DFT results

wurtzite GaN [P63mc], Li on Ga's site next to a vacancy of N, charge 0, spin 1/2, about Cs symmetry, nucleus: Ga with 3 N at 1.89 to 1.90 Å, 3.47 Å from the atom with the most spin by DD-PBE0 on HSE06 geometries (remark: this charge is never the stable one; the isotropic part lacks core polarization) => gallium-69 contact hyperfine constant 57.2 MHz, axial hyperfine coupling constant b of ⁶⁹Ga (with A∥ = a + 2b) 27.8 MHz